Computed values

| Formula | Symmetry | Functional | Energy of mixing ΔE$_{mix}$ (reference states: CdZn$_{2}$O$_{3}$ and CdMg$_{2}$O$_{3}$, both in space group Cm) [meV/atom] |
|---|---|---|---|
| Cd$_{2}$Mg$_{3}$ZnO$_{6}$ | Cm | PBE | -3.181 |